Pt3NiAl4 (#146), +3% uniaxial strain along [11-20], other dimensions held by PBE (remark: doubtful) => density of states within about 0.2 eV of the Fermi level 0.221 states/eV per atom
BaSrHf2O6 (#123) by HSE06@PBE => calculated smallest direct gap 5.730 eV